Simulation summary

At the PBE0 level, triclinic KAuSe2O8 (space group P-1, no. 2) shows a calculated smallest direct gap of 4.714 eV.

According to HSE06, triclinic AgCuCdSnSeS3 (space group P1, no. 1) (biaxially strained by -1.5% in the (010) plane) has a calculated smallest direct gap of 1.131 eV, an energy relative to the unstrained structure of 2.511 meV per atom and a direction-averaged in-plane stress σ_ip (positive for tension) of -1.108 GPa.

According to HSE06, rhombohedral KBa2O6At (space group R-3, no. 148) has a calculated smallest direct gap of 3.625 eV, a hole eff. mass (directional harmonic avg.) of 2.073 m0, an elastic stiffness c11 of 93.77 GPa, an elastic stiffness c12 of 44.69 GPa, an elastic stiffness c13 of 33.18 GPa and an elastic stiffness c33 of 97.93 GPa.

According to HSE06, Al6P2AsSb3 (space group P3m1) has a calculated smallest direct gap of 0.918 eV.

According to LDA, tetragonal KGaSnS4 (space group I-4, no. 82) (biaxially strained by -0.75% in the (001) plane) has a calculated smallest direct gap of 2.461 eV. Experiment gives unstrained KGaSnS4 (cubic, Pa-3) a band gap of 2.1 eV.

According to PBEsol, trigonal Ga2AlP2As (space group P3m1, no. 156) (biaxially strained by +2.4% in the (0001) plane) has a calculated smallest direct gap of 0.973 eV.

At the r2SCAN+SOC level, orthorhombic Pb3ZnSe4 (space group Amm2, no. 38) shows a calculated smallest direct gap of 0.422 eV.

According to HSE06, monoclinic Zn2HgSe2Te (space group Cm, no. 8) (under +0.75% shear between [100] and [010]) has a calculated smallest direct gap of 0.307 eV, an energy relative to the unstrained structure of 0.199 meV per atom and a shear stress of 0.260 GPa.

According to PBE0, monoclinic Sr6SeSTe4 (space group C2/m, no. 12) has a calculated smallest direct gap of 3.321 eV.

According to r2SCAN, cubic Cs2LiAlCl6 (space group Fm-3m, no. 225) (biaxially strained by +2.25% in the (111) plane) has a calculated smallest direct gap of 4.607 eV.

At the GW (G₀W₀@r2SCAN) level, monoclinic ordered Hf0.2Ti0.8S2 (space group C2/m, no. 12) shows a calculated smallest direct gap of 1.115 eV.

According to vdW-DF2, triclinic ordered BaSrTiTe3.5Se0.5 (space group P1, no. 1) (at 6 GPa) has a calculated smallest direct gap of 0.647 eV.

According to DD-RSH-CAM, orthorhombic Mg2Cd3ZnSe6 (space group C222, no. 21) has a calculated smallest direct gap of 2.847 eV.

At the LDA level, cubic NaPbIrH6 (space group F-43m, no. 216) shows a calculated smallest direct gap of 1.591 eV.

According to AM05, tetragonal ordered ZnGe0.5Si0.5N2 (space group I-42m, no. 121) ([001] axis strained by -3%, remaining dimensions unchanged) has a calculated smallest direct gap of 2.097 eV.

At the HISS level, ilmenite-type LiNbO3 (space group R-3) shows a calculated smallest direct gap of 6.458 eV. Measurements on LiNbO3 (R3c) find a smallest direct gap of 4.0 eV (single crystal, 298 K, direct transition).

At the HSE06 level, RbKAuAs (space group Ama2) (at 3 GPa) shows a calculated smallest direct gap of 1.611 eV.

At the HSE06 level, tetragonal KZnAs (space group P4/nmm, no. 129) shows a calculated smallest direct gap of 0.841 eV.

At the DD-PBE0 level, orthorhombic MgLu2O4 (space group Cmce, no. 64) (with the lattice vectors of MgLa2O4) shows a calculated smallest direct gap of 5.141 eV.

At the CAM-B3LYP level, rhombohedral Mg7Se2Te5 (space group R3m, no. 160) (under +1.8% shear between [11-20] and [0001]) (remark: doubtful: the k-mesh, or the interpolation on it, may be too coarse) shows a calculated smallest direct gap of 7.734 eV.

At the HISS level, tetragonal Sr3Ga2O6 (space group I4/mmm, no. 139) shows a calculated smallest direct gap of 4.554 eV.

According to r2SCAN, rhombohedral RbTlBa2Br6 (space group R3, no. 146) (with the lattice vectors of KTlBa2Br6) has a calculated smallest direct gap of 4.743 eV.

At the HSE06 level, rhombohedral GaAl3BP5 (space group R3m, no. 160) (biaxially strained by +1% in the (0001) plane) shows a calculated smallest direct gap of 1.611 eV.

At the HSE06 level, MgCu2GeSe4 (space group I-42m) (+1.5% uniaxial strain along [001]) shows a calculated smallest direct gap of 1.275 eV, an energy relative to the unstrained structure of 0.619 meV per atom and a tension-positive uniaxial stress of 0.638 GPa.

At the HSE06 level, monoclinic Pb2CaSnTe4 (space group P2/m, no. 10) shows a calculated smallest direct gap of 0.811 eV.

According to r2SCAN, tetragonal CdPb2SeTe2 (space group I-4m2, no. 119) has a calculated smallest direct gap of 1.205 eV.

At the PBEsol level, rhombohedral ordered CoPSe0.25S0.75 (space group R3, no. 146) (biaxially strained by +1.2% in the (10-10) plane) shows a calculated smallest direct gap of 1.262 eV.

At the GW (G₀W₀@HSE06) level, LiAgZnSiSe3Te (space group P1) shows a calculated smallest direct gap of 2.333 eV.

At the r2SCAN level, HfSn2GeO8 (space group C2/m) (on the lattice of HfTi2GeO8) shows a calculated smallest direct gap of 3.638 eV.

At the MGGAC level, tetragonal NaBa4CuC2O10 (space group I-42m, no. 121) shows a calculated smallest direct gap of 2.212 eV.

At the HSEsol level, tetragonal ordered Hf0.25Zr0.5Ti0.25O2 (space group I-42m, no. 121) (+2% biaxial strain parallel to (001), zero out-of-plane strain) shows a calculated smallest direct gap of 5.151 eV.

According to SCAN, rhombohedral TlCu2InCl6 (space group R-3, no. 148) has a calculated smallest direct gap of 1.530 eV.